Calculations on a Ga dangling bond (backed by three N) with added F near the interface of Al2SiO5 on GaN(0001) (0.8 Å into the GaN from interface 1, the Ga face, (0001), of GaN against Al2SiO5) with HSE06 (remark: one site in one model; the site was built around H, so may be tight; a lower structure may be missing; the passivant also bonds to other atoms; not checked against measurements) yield a binding energy (positive if bound) relative to interstitial F 5.1 Å into the GaN (Fermi level at the VBM of GaN) of 0.38 eV, a binding energy (positive if bound) relative to interstitial F 5.1 Å into the GaN (Fermi level at mid-gap of GaN) of 3.65 eV and a binding energy (positive if bound) relative to interstitial F 5.1 Å into the GaN (Fermi level at the CBM of GaN) of 3.36 eV.